Q: What does PBEsol give for SrMgSe2 (R-3m, No. 166)?
A: The conduction-band effective mass is 0.40 m_e.

Q: What does r2SCAN+SOC give for FrLuTe2 (P6_3/mmc, No. 194)?
A: The conduction-band effective mass is 0.44 m_e.

Task: estimate the WC result for K2NaAuO (P4/mmm, No. 123).
Answer: conduction-band effective mass 0.34 m_e

Q: What does r2SCAN give for cesium hexabromozirconate (Cs2ZrBr6) (P-3m1, No. 164) (remark: doubtful)?
A: The conduction-band effective mass is 2.12 m_e.

Q: What does GAM give for Rb2TlInTe2 (Pm)?
A: The conduction-band effective mass is 1.05 m_e.

Task: estimate the SCAN+rVV10 result for MgVI4 (R-3m, No. 166) (remark: doubtful).
Answer: conduction-band effective mass 1.51 m_e

Task: estimate the r2SCAN+SOC result for CdZn4S2Te3 (R3m).
Answer: conduction-band effective mass 0.15 m_e

Q: What does PBEsol give for Ag3CuS2 (R-3m, No. 166)?
A: The conduction-band effective mass is 0.40 m_e.